DFT results

formula	space group	system	theory	remark	result
WMoS2Se2	Pm	+1.5% uniaxial strain along [100]	GFN1-xTB (tight binding)	-	volume 18.2 Å³/atom
AlBiO$_4$	P3$_1$21	-	GGA-PBE	-	volume 16.7 Å³/atom
Cu2Sc2S3Se	C2	-	PET-OMat-S (machine-learned potential)	-	shear modulus (Hill average) 11.99 GPa; Young's modulus (Hill average) 33.94 GPa
AuInO$_2$	P6$_3$/mmc	under uniaxial strain of -1.2% in the [11$\bar{2}$0] direction	PET-OMat-S (machine-learned potential)	-	energy relative to the unstrained cell 0.756 meV/atom; uniaxial stress, positive in tension -1.325 GPa
Nb3MoN4	P-6m2	-	GGA-PBE	-	formation energy -0.95 eV/atom
stannite copper manganese tin sulfide	-	(110) biaxial strain, ε = +2%	MACE-MPA-0 (machine-learned potential)	-	volume 21.1 Å³/atom
Sn2CdZnO4	Cm	-	GGA-PBEsol	-	hole mass (harmonic mean over directions) 0.943 m_e
NiZnTe$_2$	R3m	-	LDA	doubtful	density of states at the Fermi level 0.708 states/eV per atom